Crystal, System, Theory, Remark, Result
the aqueous cleavage of the Si-Si bond of Si(SiH3)F2-SiH3 (a cluster model of silicon) by HF, "no further explicit waters, etchant at 1 mol/L, direct path with no adduct", DLPNO-CCSD(T)/CBS//B3LYP-D4 plus ωB97M-V/SMD solvation, this method missed its lab check; the change with temperature is unreliable, log10 of the per-bond transition state theory rate in s⁻¹ at 80 °C in 1 M etchant -14.7
Ge-O bond-breaking step in wet etching of GeO2 (modeled by the GeCl2(OH)-OGeH3 cluster) by liquid water, "3 further explicit waters, in pure water, associative path", r2SCAN-D4/SMD//B3LYP-D4, this method missed its lab check; the change with temperature is unreliable, log10 of the per-bond transition state theory rate in s⁻¹ at 80 °C in pure H2O 7.4; log10 of the per-bond transition state theory rate in s⁻¹ at 160 °C in pure H2O 6.9
Ge-Ge bond oxidation by aqueous peracetic acid (Ge cluster model GeH(GeH3)2-GeH3), "3 further explicit waters, etchant at 1 mol/L, one-step oxidation", r2SCAN-D4/SMD//B3LYP-D4, "this method missed its lab check; the change with temperature is unreliable; B3LYP-D4 and ωB97M-V disagree, so the saddle may be misplaced; ωB97M-V's barriers for Ge and SiGe are far above those from measured etch rates", log10 of the per-bond transition state theory rate in s⁻¹ at 80 °C in 1 M etchant -1.9
OH⁻-induced splitting of In(OH)2(H2O)-PH2 (InP model cluster) at its In–P bond under aqueous conditions, "3 further explicit waters, etchant at 1 mol/L, hydrolysis", DLPNO-CCSD(T)/CBS//B3LYP-D4 plus ωB97M-V/SMD solvation, "this method missed its lab check; the change with temperature is unreliable; the metal has fewer neighbors than in many solids, so may react far more easily than its film; the metal may hold too few waters; ωB97M-V's barriers on metals are below measured ones", log10 of the per-bond transition state theory rate in s⁻¹ at 80 °C in 1 M etchant -4.3
Si–O bond-breaking reaction of H3PO4 with the aluminum silicate cluster Si(OH)3-OAl(OH)2(H2O) in water, "3 further explicit waters, etchant at 1 mol/L, associative path", r2SCAN-D4/SMD//B3LYP-D4, "this method missed its lab check; the change with temperature is unreliable; the metal has fewer neighbors than in many solids, so may react far more easily than its film; the metal may hold too few waters; forms with a further bridge, which can be much lower, were left out", log10 of the per-bond transition state theory rate in s⁻¹ at 80 °C in 1 M etchant 4.7; log10 of the per-bond transition state theory rate in s⁻¹ at 160 °C in 1 M etchant 5.4
the aqueous oxidation of the Si-Si bond of SiH(SiH3)2-SiH3 (a cluster model of silicon) by HOCl, "3 further explicit waters, etchant at 1 mol/L, one-step oxidation", r2SCAN-D4/SMD//B3LYP-D4, this method missed its lab check; the change with temperature is unreliable, log10 of the per-bond transition state theory rate in s⁻¹ at 80 °C in 1 M etchant 1.4
aqueous cleavage of the Si-O bond of SiH2(OSiH3)-OSiH3 (a cluster model of hydrogen silsesquioxane) by water (helped by H3PO4), "3 further explicit waters, etchant at 1 mol/L, associative path", PBE0-D3(BJ)/SMD//B3LYP-D4, this method missed its lab check; the change with temperature is unreliable, log10 of the per-bond transition state theory rate in s⁻¹ at 80 °C in 1 M etchant 0.7; log10 of the per-bond transition state theory rate in s⁻¹ at 160 °C in 1 M etchant 1.0
"Si(OH)2-Si + HF2⁻ reaction in water (Si–Si cleavage, (100)-like edge of the H-capped Si10 cage)", "3 further explicit waters, etchant at 1 mol/L, associative path", r2SCAN-D4/SMD//B3LYP-D4, this method missed its lab check; the change with temperature is unreliable, log10 of the per-bond transition state theory rate in s⁻¹ at 80 °C in 1 M etchant 5.1
the aqueous oxidation of the Si-Sn bond of SiH3-SnH3 (a cluster model of SiGeSn) by H2O2, "3 further explicit waters, etchant at 1 mol/L, multistep oxidation", LC-ωPBE-D3(BJ)/SMD//B3LYP-D4, this method missed its lab check; the change with temperature is unreliable, log10 of the per-bond transition state theory rate in s⁻¹ at 80 °C in 1 M etchant -10.8
the aqueous cleavage of the Si-Si bond of Si(SiH3)(OH)2-SiH3 (a cluster model of silicon) by water (helped by HF), "3 further explicit waters, etchant at 1 mol/L, direct path with no adduct", DLPNO-CCSD(T)/CBS//B3LYP-D4 plus ωB97M-V/SMD solvation, this method missed its lab check; the change with temperature is unreliable, log10 of the per-bond transition state theory rate in s⁻¹ at 80 °C in 1 M etchant -5.5
aqueous cleavage of the Si-O bond of Si(OH)2(O⁻)-OSiH3 (a cluster model of SiO2 in an alkali) by water, "3 further explicit waters, in pure water, associative path", ωB97M-V/C-PCM//B3LYP-D4, this method missed its lab check; the change with temperature is unreliable, log10 of the per-bond transition state theory rate in s⁻¹ at 80 °C in pure H2O 5.3; log10 of the per-bond transition state theory rate in s⁻¹ at 160 °C in pure H2O 6.6
aqueous oxidation of the Si-Si bond of Si(SiH3)(SnH3)(OH)-SiH3 (a cluster model of SiGeSn) by peracetic acid, "3 further explicit waters, etchant at 1 mol/L, multistep oxidation", r2SCAN-D4/SMD//B3LYP-D4, this method missed its lab check; the change with temperature is unreliable, log10 of the per-bond transition state theory rate in s⁻¹ at 80 °C in 1 M etchant 2.8
"Ge-N scission by OH⁻ at an oxidized Ge nitride surface (aqueous, cluster model Ge(OH)3-NH2)", "3 further explicit waters, etchant at 1 mol/L, associative path", PBE0-D3(BJ)/SMD//B3LYP-D4, this method missed its lab check; the change with temperature is unreliable, log10 of the per-bond transition state theory rate in s⁻¹ at 80 °C in 1 M etchant 7.1
aqueous cleavage of the Si-Ge bond of Si(OSiH3)2(GeH3)-GeH3 (a cluster model of SiGe under its native oxide) by HF, "3 further explicit waters, etchant at 1 mol/L, associative path", ωB97M-V/C-PCM//B3LYP-D4, this method missed its lab check; the change with temperature is unreliable; ωB97M-V's barriers for Ge and SiGe are far above those from measured etch rates, log10 of the per-bond transition state theory rate in s⁻¹ at 80 °C in 1 M etchant -1.4
"aqueous-phase Zn–O bond scission by HCl in the Zn(OH)(H2O)2–OGa(OH)2(H2O) cluster model of In-, Ga-, Zn- or Sn-based oxides (IGZO, ITO, etc.)", "3 further explicit waters, etchant at 1 mol/L, its parts already together, a path on which the metal first binds the new group", PBE0-D3(BJ)/SMD//B3LYP-D4, "this method missed its lab check; the change with temperature is unreliable; the metal has fewer neighbors than in many solids, so may react far more easily than its film; the metal may hold too few waters; ωB97M-V's barriers on metals are below measured ones; forms with a further bridge, which can be much lower, were left out", log10 of the pseudo-first-order Eyring rate constant per bond in s⁻¹ at 80 °C and 1 mol/L preassociated etchant 8.1
aqueous hydrolysis of the Si–O bond in the Sn silicate model cluster Si(OH)3-OSn(OH)3 with the assistance of H3PO4, "3 further explicit waters, etchant at 1 mol/L, associative path", r2SCAN-D4/SMD//B3LYP-D4, "this method missed its lab check; the change with temperature is unreliable; the metal has fewer neighbors than in many solids, so may react far more easily than its film; the metal may hold too few waters; forms with a further bridge, which can be much lower, were left out", log10 of the per-bond transition state theory rate in s⁻¹ at 80 °C in 1 M etchant 3.1; log10 of the per-bond transition state theory rate in s⁻¹ at 160 °C in 1 M etchant 4.8
the aqueous cleavage of the Si-H bond of Si(NH2)3-H (a cluster model of hydrogen-rich nitride or polysilazane) by water, "3 further explicit waters, in pure water, associative path", r2SCAN-D4/SMD//B3LYP-D4, "this method missed its lab check; the change with temperature is unreliable; probably overstates the barrier, as another protonated group would leave first", log10 of the per-bond transition state theory rate in s⁻¹ at 80 °C in pure H2O -0.8; log10 of the per-bond transition state theory rate in s⁻¹ at 160 °C in pure H2O 1.4
aqueous oxidation of the Si-C bond of SiF3-CH3 (a cluster model of a low-k organosilicate) by HO2⁻, "3 further explicit waters, etchant at 1 mol/L, multistep oxidation", r2SCAN-D4/SMD//B3LYP-D4, "this method missed its lab check; the change with temperature is unreliable; B3LYP-D4 and ωB97M-V disagree, so the saddle may be misplaced", log10 of the per-bond transition state theory rate in s⁻¹ at 80 °C in 1 M etchant 3.7
Ge–H bond breaking by F⁻ attack on Ge(SiH3)2(OH)-H in water (cluster model for SiGe), "3 further explicit waters, etchant at 1 mol/L, associative path", PBE0-D3(BJ)/SMD//B3LYP-D4, this method missed its lab check; the change with temperature is unreliable; ωB97M-V's barriers for Ge and SiGe are far above those from measured etch rates, log10 of the per-bond transition state theory rate in s⁻¹ at 80 °C in 1 M etchant -9.1
the aqueous cleavage of the Si-Ge bond of SiH3-GeH3 (a cluster model of SiGe) by HF2⁻, "3 further explicit waters, etchant at 1 mol/L, associative path", ωB97M-V/C-PCM//B3LYP-D4, this method missed its lab check; the change with temperature is unreliable; ωB97M-V's barriers for Ge and SiGe are far above those from measured etch rates, log10 of the per-bond transition state theory rate in s⁻¹ at 80 °C in 1 M etchant -0.5
aqueous cleavage of the Si-O bond of Si(OH)2-O in the ring Si(OH)2O(SiH2O)2 (a cluster model of strained SiO2) by water (helped by H3PO4), "3 further explicit waters, etchant at 1 mol/L, associative path", PBE0-D3(BJ)/SMD//B3LYP-D4, this method missed its lab check; the change with temperature is unreliable, log10 of the per-bond transition state theory rate in s⁻¹ at 80 °C in 1 M etchant 0.1; log10 of the per-bond transition state theory rate in s⁻¹ at 160 °C in 1 M etchant 0.2
"Si(OSiH3)2(CH3)-OSiH3 + H2O reaction (aqueous, H3PO4-assisted, Si-O cleavage, low-k OSG cluster model)", "3 further explicit waters, etchant at 1 mol/L, associative path", r2SCAN-D4/SMD//B3LYP-D4, this method missed its lab check; the change with temperature is unreliable, log10 of the per-bond transition state theory rate in s⁻¹ at 80 °C in 1 M etchant -4.3; log10 of the per-bond transition state theory rate in s⁻¹ at 160 °C in 1 M etchant -3.1
aqueous reaction in which water splits the P-O bond of PO(OH)2-OSi(OH)3 (a molecular model of phosphosilicate glass), "3 further explicit waters, in pure water, associative path", r2SCAN-D4/SMD//B3LYP-D4, this method missed its lab check; the change with temperature is unreliable, log10 of the per-bond transition state theory rate in s⁻¹ at 80 °C in pure H2O -7.0; log10 of the per-bond transition state theory rate in s⁻¹ at 160 °C in pure H2O -3.5
the aqueous cleavage of the Si-O bond of SiF3-OSi(OH)2F (a cluster model of SiO2) by water, "3 further explicit waters, in pure water, associative path", ωB97M-V/C-PCM//B3LYP-D4, this method missed its lab check; the change with temperature is unreliable, log10 of the per-bond transition state theory rate in s⁻¹ at 80 °C in pure H2O 7.0; log10 of the per-bond transition state theory rate in s⁻¹ at 160 °C in pure H2O 6.3